Computed values

According to HISS, Si_C near the 4H-SiC(1-100)/SiO2 interface (in 4H-SiC, 0.7 Å from interface 1, site coordinated by 4 Si) (remark: one site in one model; includes a wider rearrangement of the stack; the same calculation in HSE06 missed its lab check) has an Et − Ev (+2/+1), 4H-SiC of 0.93 eV.
At the DFT-PBEsol level, the (243) surface of Pt (Fm-3m) (unreconstructed, vicinal to (111)) (remark: not checked against measurements) shows a surface energy σ of 2.08 J m⁻². As measured, Pt (Fm-3m) has a mean surface energy of 2.28 J/m² (solid at melting point).
According to ωB97M-V/C-PCM//B3LYP-D4, the aqueous cleavage of the Si-Br bond of Si(SiH3)3-Br (a cluster model of silicon after a halogen's etch) by OH⁻ (4 further explicit waters, etchant at 1 mol/L, direct path with no adduct) (remark: this method missed its lab check; rough, as its top isn't a saddle) has an overall free-energy barrier ΔG‡ (25 °C, largest climb from the reactants or any earlier minimum) of 32.7 kJ mol⁻¹ and a log₁₀(k_TST/s⁻¹) per bond (25 °C, [etchant] = 1 M) of 7.1.
According to DFT-r2SCAN, an In atom (bonded to 5 O at 2.06 to 2.19 Å) in amorphous In-Ga-O with In:Ga = 2:1 (pristine, quenched model 4) (remark: such values missed their lab check, which had only other elements; a learned potential made the glass) has a ¹¹⁵In NMR quadrupolar coupling parameter C_Q of -156 MHz and a η (EFG) of 0.36.